Calculated properties

1. tetragonal Zr2Sn [I4/mmm, no. 139]: DFT (r2SCAN) volume per atom 22.5 Å3/atom
2. Na2Hf2O5 [C2/m]: DFT (r2SCAN) average electron effective mass 0.53 m_e
3. cubic AlIn3N4 [P-43m, no. 215]: PET-OMAD-S (machine-learned potential) ΔH_mix relative to AlN (F-43m) and InN (F-43m) 26.46 meV per atom
4. GeSi3 [Cc]: MS2 electronic density of states near the Fermi level (within about 0.2 eV) 0.037 states/eV per atom